vdW-DF-cx predicts that Pb3O2(OH)2·H2O (P42/nmc) has a density of 5.95 g/cm³ and an energy above competing phases of 11 meV/atom.
r2SCAN+rVV10 predicts that ZrCuSiAs-type LaZnAsO has a density of 6.54 g/cm³, an energy above competing phases of -135 meV/atom and a cohesive energy of 5.06 eV/atom.
r2SCAN+rVV10 predicts that T2-MgAl2C2 has a density of 3.01 g/cm³, an energy above competing phases of -43 meV/atom and a cohesive energy of 5.15 eV/atom.
r2SCAN predicts that ThAu2InAl (P4/nmm, #129) has a density of 11.81 g/cm³, an energy above competing phases of -10 meV/atom, a cohesive energy of 4.45 eV/atom and a states at Fermi level of 0.37 per eV per atom.
r2SCAN+rVV10 gives ZnInS2 (P-3m1, #164) a density of 4.69 g/cm³, an energy above competing phases of 86 meV/atom and a cohesive energy of 3.37 eV/atom.
r2SCAN gives BaTiN2 (Pbca) a density of 5.20 g/cm³, an energy above competing phases of 39 meV/atom and a cohesive energy of 5.56 eV/atom.
r2SCAN+U gives NaBa14GdNi16O32 (Pm, #6) a density of 5.93 g/cm³ and an energy above competing phases of 61 meV/atom.
r2SCAN predicts that CuGa4As3S2 (I-4m2) has a density of 4.97 g/cm³, an energy above competing phases of 29 meV/atom and a cohesive energy of 3.49 eV/atom.
r2SCAN predicts that Tl2Pb4La4Ti5O21 (P4/m) has a density of 7.22 g/cm³, an energy above competing phases of 154 meV/atom and a cohesive energy of 5.87 eV/atom.
r2SCAN+rVV10 predicts that wurtzite-derived Mg2SbN3 (Cmc21) has a density of 4.38 g/cm³, an energy above competing phases of 28 meV/atom and a cohesive energy of 4.05 eV/atom.
r2SCAN gives Fe2Ga (P-3m1) a density of 8.11 g/cm³, an energy above competing phases of 5 meV/atom, a cohesive energy of 4.17 eV/atom and a states at Fermi level of 0.31 per eV per atom.
r2SCAN predicts that AuMo2N3 (P-6m2, #187) has a density of 10.59 g/cm³, an energy above competing phases of 78 meV/atom, a cohesive energy of 5.20 eV/atom and a states at Fermi level of 0.32 per eV per atom.
r2SCANh gives CdGe52Te (F-43m, #216) a density of 5.33 g/cm³.
r2SCAN predicts that Ba4Tb8Rh14Ir9 (P2/m) has a density of 12.38 g/cm³, an energy above competing phases of 36 meV/atom and a states at Fermi level of 0.64 per eV per atom.
r2SCAN+U gives Cu6Ge5O14(SO4) (P1) a density of 3.41 g/cm³ and an energy above competing phases of 111 meV/atom.
r2SCAN predicts that NaCl-type praseodymium monoxide has a density of 7.95 g/cm³, an energy above competing phases of 52 meV/atom and a states at Fermi level of 0.39 per eV per atom.